Simulation summary

## hydroxylated (0001) surface of α-Al₂O₃ with a bridging OH density of 15.3 nm⁻², C atom (in C4H10AlO; bonded to H, O and 2 C) of the adsorbed product of the step O-H* + AlMe2(OiPr) → O-AlMe(OiPr)* + CH4, coverage 0.73 per nm²
PBEsol ΔSCF on r2SCAN+rVV10 geometries results
remark: not checked against measurements; the product may have lower forms
C 1s binding energy shift relative to C bonded to H, O and 2 C in gas-phase AlMe2(OiPr): -1.45 eV

## amorphous SiO₂ with 4.1 Si-CH₃ groups/nm², C atom (in CH3; bonded to 3 H, and to Si of the surface) of reacted AlMe3 (split into C2H6Al (on O) and CH3 (on Si)), coverage 0.69 per nm²
HSE06 ΔSCF on r2SCAN+rVV10 geometries results
remark: not checked against measurements; one small patch, and a learned potential made the glass; other products may be lower
ΔBE(C 1s) vs. C bonded to 3 H and Al in AlMe3(g): -0.16 eV

## β-Si₃N₄ (0001) surface without adsorbates, C atom (in C4H11NSi; bonded to 3 H and Si) of reacted SiMe3(NMe2) (split into C4H11NSi (on N and Si), H (on N) and CH3 (on Si)), coverage 0.67 per nm²
HSE06 ΔSCF on r2SCAN+rVV10 geometries results
remark: not checked against measurements; the surface is metastable, as it has a lower form; other products may be lower
XPS chemical shift of C 1s with respect to C bonded to 3 H and one Si in gaseous (dimethylamino)trimethylsilane: 0.64 eV

## clean C54-TiSi₂(001) slab, C atom (bonded to 2 H, N and C; one of 4 alike) of intact adsorbed SiH2(NEt2)2, coverage 0.64 per nm²
PBEsol ΔSCF on r2SCAN+rVV10 geometries results
remark: not checked against measurements; the thin slab distorts; the surface is metastable, as it has a lower form; partly dissociated, with a bond stretched by over 18%
core-level C 1s binding-energy shift (relative to C bonded to 2 H, N and C in gaseous SiH2(NEt2)2, after adding the adsorbate-free surface's work function): -1.75 eV

## adsorbate-free W(110), C atom (in C4H9S; bonded to 2 H and 2 C; one of 2 alike) of reacted BuSH (split into C4H9S (on W) and H (on W)), coverage 0.88 per nm²
r2SCAN ΔSCF on r2SCAN+rVV10 geometries results
remark: not checked against measurements; other products may be lower
core-level C 1s binding-energy shift (relative to C bonded to 2 H and 2 C in gaseous BuSH, 1.52 and 1.53 Å from its heavy neighbours, after adding the adsorbate-free surface's work function): -0.97 eV
initial-state part of the C 1s shift (relative to C bonded to 2 H and 2 C in gaseous BuSH, 1.52 and 1.53 Å from its heavy neighbours, after adding the adsorbate-free surface's work function): 1.20 eV
final-state (screening) part of the C 1s shift (relative to C bonded to 2 H and 2 C in gaseous BuSH, 1.52 and 1.53 Å from its heavy neighbours, after adding the adsorbate-free surface's work function): -2.17 eV

## adsorbate-free Mo(110), C atom (bonded to 2 H, O and C) of intact adsorbed EtOH, coverage 0.89 per nm²
r2SCAN ΔSCF on r2SCAN+rVV10 geometries results
remark: not checked against measurements
core-level C 1s binding-energy shift (relative to C bonded to 2 H, O and C in gaseous EtOH, after adding the adsorbate-free surface's work function): -0.94 eV
initial-state part of the C 1s shift (relative to C bonded to 2 H, O and C in gaseous EtOH, after adding the adsorbate-free surface's work function): 1.89 eV
final-state (screening) part of the C 1s shift (relative to C bonded to 2 H, O and C in gaseous EtOH, after adding the adsorbate-free surface's work function): -2.83 eV

## Si(100)-(2×1), with one OH and one H on each dimer, and every OH on the same side of the row, C atom (in C5H2F6O2; bonded to O and 2 C, and to Si of the surface) of reacted hexafluoroacetylacetone (enol) (inserted into a surface Si-Si bond), coverage 0.85 per nm²
HSE06 ΔSCF on r2SCAN+rVV10 geometries results
remark: not checked against measurements; other products may be lower
C 1s binding energy shift relative to C bonded to O and 2 C in gas-phase Hhfac (heavy-atom neighbors at 1.31, 1.36 and 1.52 Å): -3.07 eV

## Ru(0001) slab with an ordered (2×2) overlayer of O adatoms in threefold hcp positions (¼ monolayer), C atom (in C2H6N; bonded to 3 H and N; C-N 1.47 Å) of the adsorbed product of the step Ti(NMe2)4 → Ti(NMe2)3* + NMe2*, coverage 0.99 per nm²
RPBE ΔSCF on r2SCAN+rVV10 geometries results
remark: not checked against measurements; the product may have lower forms
Fermi-referenced C 1s BE plus the adsorbate-free surface's work function, minus the 1s BE of carbon bonded to 3 H and N in gas-phase TDMAT: -0.51 eV

## adsorbate-free Co(0001), C atom (in C6H15NSi; bonded to 3 H and C; one of 4 alike) of reacted SiH3(NiPr2) (split into C6H15NSi (on Co) and 2 × H (on Co)), coverage 1.19 per nm²
r2SCAN ΔSCF on r2SCAN+rVV10 geometries results
remark: not checked against measurements; other products may be lower; the hole is probably overscreened in this small cell; a charge-transfer final state, so the main line may lie higher
C 1s core-level shift relative to C bonded to 3 H and one C in gas-phase SiH₃(NiPr₂) after adding the work function of the adsorbate-free surface: 0.01 eV
final-state contribution ΔE_final to the C 1s BE shift from C bonded to 3 H and C in gaseous SiH₃(NiPr₂) (vacuum-referenced by adding the adsorbate-free surface's work function): -1.16 eV

## bare Cu(111), C atom (in C6H15InN; bonded to 3 H and In) of reacted (3-dimethylaminopropyl)dimethylindium (split into C6H15InN (on Cu) and CH3 (on Cu)), coverage 1.14 per nm²
PBEsol ΔSCF on r2SCAN+rVV10 geometries results
remark: not checked against measurements; other products may be lower
core-level C 1s binding-energy shift (relative to C bonded to 3 H and In in gaseous InMe2(dmp), after adding the adsorbate-free surface's work function): -0.46 eV

## adsorbate-free Ir(111), C atom (bonded to H and 2 C, and to Ir of the surface) of intact adsorbed hexafluoroacetylacetone (enol), coverage 0.98 per nm²
PBEsol ΔSCF on r2SCAN+rVV10 geometries results
remark: not checked against measurements
core-level C 1s binding-energy shift (relative to C bonded to H and 2 C in gaseous Hhfac, after adding the adsorbate-free surface's work function): -1.68 eV

## ordered Hf₀.₅Zr₀.₅O₂ (space group Pc), C_O–C_O complex, polar orthorhombic phase, Hf and Zr in alternate (001) planes, charge +2, on the O site with 2 Hf at 2.04 to 2.13 Å and 1 Zr at 2.17 Å and the O site with 2 Hf at 2.04 to 2.14 Å and 1 Zr at 2.17 Å, atom: C with 1 C at 1.25 Å, 2 Hf at 2.31 to 2.39 Å and 1 Zr at 2.60 Å, part of the defect
r2SCAN ΔSCF results
remark: such values missed their lab check
C 1s core-level binding energy shift relative to substitutional C on the O site in charge state -2: 4.64 eV
initial-state term of ΔEB(C 1s) (reference: C on the O site, defect charge -2): 3.95 eV
core-hole screening contribution to the C 1s binding-energy shift with respect to substitutional C_O with charge -2: 0.69 eV

## bare RuAl(110), C atom (bonded to 3 H and Al) of intact adsorbed AlMe2(OiPr), coverage 1.00 per nm²
r2SCAN ΔSCF on r2SCAN+rVV10 geometries results
remark: not checked against measurements; at best metastable, as a reacted form is lower
C 1s binding energy plus adsorbate-free surface work function, minus the 1s binding energy of C bonded to 3 H and Al in gaseous dimethylaluminium isopropoxide: -1.35 eV
initial-state part of the C 1s shift (relative to C bonded to 3 H and Al in gaseous AlMe2(OiPr), after adding the adsorbate-free surface's work function): 0.57 eV
final-state (screening) part of the C 1s shift (relative to C bonded to 3 H and Al in gaseous AlMe2(OiPr), after adding the adsorbate-free surface's work function): -1.92 eV

## bare monoclinic-phase HfO₂ (-111) substrate, C atom (bonded to 3 H and C; one of 4 alike) of intact adsorbed Hf(NEtMe)4, coverage 0.76 per nm²
PBEsol ΔSCF on r2SCAN+rVV10 geometries results
remark: not checked against measurements
carbon 1s core-electron binding energy shift (ΔCEBE) from the C site with 3 H and one C as bonded neighbours in an isolated TEMAH molecule: -0.17 eV

## bare monoclinic ZrO2(-111), C atom (in C4F4; bonded to 2 C, and to Zr of the surface) of reacted hexafluorobutadiene (split into C4F4 (on O and Zr) and 2 × F (on Zr)), coverage 0.75 per nm²
r2SCAN ΔSCF on r2SCAN+rVV10 geometries results
remark: not checked against measurements; other products may be lower; less sure, as electrons probably drifted into a level that the hole pulls down
core-level C 1s binding-energy shift (relative to C bonded to 2 C and F in gaseous C4F6): -4.98 eV
final-state (screening) part of the C 1s shift (relative to C bonded to 2 C and F in gaseous C4F6): -2.29 eV

## Ge(100)-(2×1) with two H atoms per dimer, one at each end, C atom (in C6H18HfN3; bonded to 3 H and N; one of 6 alike) of the adsorbed product of the step Ge-H* + Hf(NMe2)4 → Ge-Hf(NMe2)3* + HNMe2, coverage 0.78 per nm²
r2SCAN ΔSCF on r2SCAN+rVV10 geometries results
remark: not checked against measurements; the product may have lower forms
C 1s XPS chemical shift vs. C bonded to 3 H and one N in gaseous tetrakis(dimethylamido)hafnium: -0.08 eV
initial-state term of ΔEB(C 1s), referenced to C coordinated to 3 H and N in the free Hf(NMe₂)₄ molecule: 0.91 eV
core-hole screening contribution to the C 1s core-level shift with respect to C bound to 3 H and N in gas-phase TDMAH: -0.99 eV

## AlN(10-10) with one NH₂ adsorbed at each top-layer Al site and one H at each top-layer N site, C atom (in CH3Al; bonded to 3 H and Al) of the adsorbed product of the step N-H* + N-AlMe2* → (N)2AlMe* + CH4 (earlier: AlMe3 monomer binds at N-H and loses Me as CH4), coverage 1.08 per nm²
r2SCAN ΔSCF on r2SCAN+rVV10 geometries results
remark: not checked against measurements; the product may have lower forms
ΔBE(C 1s) vs. C bonded to 3 H and Al in AlMe3(g): -1.51 eV
C 1s BE shift (initial-state only, vs. C bound to 3 H and Al in Me3Al gas): -0.37 eV
final-state (screening) part of the C 1s shift (relative to C bonded to 3 H and Al in gaseous AlMe3): -1.14 eV

## clean amorphous InGaZnO₄ surface, C atom (in C5H5; bonded to H and 2 C; one of 4 alike) of reacted MgCp2 (split into C5H5Mg (on O and Zn) and C5H5 (on In)), coverage 0.86 per nm²
HSE06 ΔSCF on r2SCAN+rVV10 geometries results
remark: not checked against measurements; one small patch, and a learned potential made the glass; other products may be lower
C 1s core-level shift with respect to C bound to H, 2 C and Mg in gas-phase magnesocene: -0.57 eV

## 4H-SiC(0001) with each outermost Si capped by one OH, C atom (in C6H18HfN3; bonded to 3 H and N; one of 6 alike) of the adsorbed product of the step O-H* + Hf(NMe2)4 → O-Hf(NMe2)3* + HNMe2, coverage 1.02 per nm²
r2SCAN ΔSCF on r2SCAN+rVV10 geometries results
remark: not checked against measurements; an idealized termination; the product may have lower forms
C 1s XPS chemical shift vs. C bonded to 3 H and one N in gaseous tetrakis(dimethylamido)hafnium: -0.99 eV
initial-state term of ΔEB(C 1s), referenced to C coordinated to 3 H and N in the free Hf(NMe₂)₄ molecule: 0.04 eV
core-hole screening contribution to the C 1s core-level shift with respect to C bound to 3 H and N in gas-phase TDMAH: -1.03 eV